- Cu6 Se8 Ta1 V1 in P-4m2, -2% biaxial strain in the (001) plane: PBEsol calculated smallest direct gap 1.119 eV